- bare (110)-oriented molybdenum surface, surface Mo atom (bonded to 10 Mo, and to 2 C and Mo of the adsorbate; 0.2 Å above the adsorbate-free surface's top heavy atom; one of 2 alike) beside intact adsorbed Mo(C6H6)2, coverage 0.89 × 10¹⁴ cm⁻²: r2SCAN on r2SCAN+rVV10 geometries (remark: partly dissociated, with a bond stretched by over 18%; at best metastable, as a reacted form is lower) ground-state partial charge on Mo from Bader analysis 0.28 e, Bader charge of Mo with the core hole (hole charge included) -0.17 e, highest minus lowest initial-state Mo 3d5/2 core-level shift (CLS) among like atoms 0.11 eV